Simulation summary

Formula  System  Functional  Remark  Outward kinetic energy of escaped fluorine (estimated, 7.93 eV recoil) [eV]
(100) surface of TiN, initially bare, where 2.8 N per nm² are each replaced by 3 F  recoil ejection of F from the surface, F sitting 2.13 Å below the top atom, 4-fold coordinated to substrate Ti, kicked straight out along the normal, lateral cell area 0.71 nm², 0 K  r2SCAN molecular dynamics  not checked against measurements; the fragment may still share charge with the slab where its flight was stopped  0.40